Calculated properties

Q: What does HSE give for an adatom of Ni on free-standing monolayer SnSe (puckered) (remark: the same atoms are lower as another defect; such sites, shapes and spins missed their lab check)?
A: The Ni height above the top atomic layer in charge state +1 is 0.31 Å, the QB(Ni) at q = +1 is 0.25 e, the total spin moment, charge state 0 is 0.0 μ_B, the nearest-neighbor distance of the Ni atom (to Se) in the 0 charge state is 2.27 Å, the Ni height above the top atomic layer in charge state 0 is 0.06 Å and the QB(Ni) at q = 0 is -0.08 e.